Calculated properties

| Crystal | Space group | System | Method | Remark | Result |
|---|---|---|---|---|---|
| RhTaGe | No. 62 | isolated P impurity | r2SCAN | it replaces Ge; with a chemical potential of -0.69 eV for the replaced atom | solution enthalpy referenced to the pure solute element -1.69 eV |
| AlAuCa(1 0 1) surface | No. 62 | outermost layer CaAu, subsurface Ca | r2SCAN | - | Δz of surface Au (positive away from the slab center) -0.31 angstrom; Δz of surface Ca (positive away from the slab center) 0.01 angstrom |
| zincite (ZnO) | - | complex of Na on the Zn site and Mg on the Zn site (NaZn–MgZn) | PBE0 | a level of Mg_Zn–Na_Zn(0) may be missing | acceptor ionization energy (0/-) 0.45 eV |
| Rb₃ErP₂O₈(0001) surface | No. 164 | outermost layer half a layer of Rb, subsurface O, from the bulk band edges | r2SCAN | 4f levels left out | electron affinity -0.44 eV |
| Ca₄GeN₄ | No. 14 | Sm on the Ca site (SmCa), Wyckoff position 4e at (0.05, 0.08, 0.38) | HSE06 | 4f levels left out | (+/0) charge transition level above the VBM 2.43 eV; donor ionization energy (+/0) 0.02 eV |
| Al₆Mn(0 0 1) surface | No. 63 | outermost layer half a layer of Al, subsurface 2 Al and, on the other side, outermost layer half a layer of Al, subsurface MnAl₂ | r2SCAN | - | average surface energy of the two slab faces 1.36 J/m^2; azimuthally averaged mean surface stress (tensile > 0) 0.8 N/m |
| InCo₂Zr₂ | No. 127 | isolated Mn impurity | r2SCAN | it replaces Co | dissolution energy at saturation 0.90 eV; volume change ΔV 4.9 Å³ per solute atom; magnetic moment m of the solute 3.4 Bohr magnetons |
| antiperovskite CuMn₃N | No. 221 | isolated Ti impurity | r2SCAN | it replaces Mn | dissolution energy at saturation 1.41 eV; volume change ΔV 1.4 Å³ per solute atom; magnetic moment m of the solute -0.4 Bohr magnetons |
| C₆O₁₀N₁₀F₂ | No. 14 | neutral O-site vacancy (VO), 4e site (0.34, 0.54, 0.27), under O-rich conditions | r2SCAN+rVV10 | - | defect formation energy 1.54 eV |
| Bi₂S₆O₂₁ | No. 2 | O-site vacancy (VO), site multiplicity 2, Wyckoff letter i, coordinates 0.23, 0.7, 0.03 | r2SCAN with HSE06 band edges | further charges may be stable | zero-phonon line (ZPL) for hole capture at q = -1 3.90 eV; structural relaxation energy after a defect of charge -1 captures a hole 1.81 eV; average vibrational quantum for hole capture by a center of charge -1 69 meV; classical nonradiative hole-trapping barrier (defect charge -1 before capture) 0.60 eV; luminescence band maximum for radiative capture of a hole by the defect with charge -1 2.09 eV; full width at half maximum of the emission band at 300 K for hole capture at charge -1 0.89 eV |
| Pt₂FeTi(0 0 1) surface | No. 139 | outermost layer 2 Pt, subsurface TiFe | r2SCAN | - | electron work function 4.73 eV |
| Cd₂GeSiP₄ | No. 82 | Cr on the Ge site (CrGe), defect formation energy minimized over growth conditions | r2SCAN with HSE06 band edges | - | E_form (EF at midgap) 1.21 eV |
| Pb3GeO5 | P21 | F on O's site, site 2a at 0.12 0.69 0.89 | r2SCAN with HSE06 band edges | - | full width at half maximum of the emission band at 300 K for hole capture at charge -1 0.48 eV |
| LaZnB5O10 | P21/c | (10-2) surface, ending in LaO over BO, from the bulk band edges | r2SCAN | - | electron affinity 0.43 eV |
| Ta₂Cu₃Tl₃S₈ | No. 5 | small electron polaron | r2SCAN+rVV10 | no self-trapped carrier was found | trapping energy 0.00 eV |
| Zr3AsN | Cmcm | (130) surface, ending in As over Zr | r2SCAN | - | electron work function 3.51 eV |
| SrMo₀.₅Co₀.₅O₃ | No. 221 | randomly mixed alloy | r2SCAN+U | - | average magnitude of the local Co spin moment (atomic spheres) 2.37 Bohr magnetons; average magnitude of the local Mo spin moment (atomic spheres) 0.19 Bohr magnetons |
| Cd₄Te₂SeS | No. 121 | F on the S site (FS), defect formation energy minimized over growth conditions | r2SCAN+rVV10 with HSE06 band edges | - | formation energy at the VBM for charge state +1 0.03 eV; formation energy at the VBM for charge state -1 2.47 eV |
| L12 Pt3Ag | Pm-3m | (100) surface, ending in PtAg over 2 Pt | r2SCAN | - | electron work function 5.04 eV |
| PdCaSi(0 0 1) surface | No. 14 | outermost layer Si, subsurface Ca | r2SCAN | - | surface formation energy 1.28 J/m^2 |
| Al₅Mo | No. 182 | neutral Mo-site vacancy (VMo), Mo-rich growth conditions | r2SCAN | - | energy of formation with atoms fixed at their unrelaxed positions 3.54 eV; change in net magnetic moment 0.0 Bohr magnetons |
| MnCaTeO₆(0001) surface | No. 149 | outermost layer half a layer of Ca, subsurface 3 O | r2SCAN+U | - | occupied surface-state level above the bulk VBM 0.25 eV; directionally averaged tensile surface stress -1.4 N/m |
| Sn₃La₅O(1 0 1) surface | No. 140 | outermost layer La, subsurface SnO and, on the other side, outermost layer Sn, subsurface 3 La | r2SCAN | - | average surface energy of the two slab faces 0.93 J/m^2; azimuthally averaged mean surface stress (tensile > 0) 0.7 N/m |
| berndtite (SnS₂) | No. 164 | S-site vacancy (VS) | r2SCAN+rVV10 with HSE06 band edges | further charges may be stable | unpaired-spin count for q = +2 0.00; unpaired-spin count for q = +1 1; unpaired-spin count for q = 0 0.00 |